DFT results

* Rb3Pd4F12 [R-3m]: r2SCAN density 4.98 g/cm³, energy above competing phases 28 meV/atom, cohesive energy 3.53 eV/atom, states at Fermi level 0.23 per eV per atom
* Ca3Ga4O9 [Cmm2]: HSE06 net magnetic moment 0.00 μB per atom
* Hf3TiC4 [R-3m], spin-orbit: if heavy: Eliashberg theory (on r2SCAN's linear response, with PBEsol's spin-orbit correction) superconducting temperature by isotropic Eliashberg theory 0.0 K, superconducting temperature by anisotropic Eliashberg theory in r2SCAN, with any correction for spin-orbit coupling 0.0 K, electron-phonon coupling λ 0.20, logarithmic mean energy of the phonons that couple in r2SCAN, with any correction for spin-orbit coupling 40.1 meV, Sommerfeld coefficient γ in r2SCAN, with any correction for spin-orbit coupling 2.50 mJ/(mol K²), product of λ and the phonons' mean square energy in r2SCAN, with any correction for spin-orbit coupling 523 meV²
* Y2SnTe [P4/mmm]: HSE06 calculated band gap 0.00 eV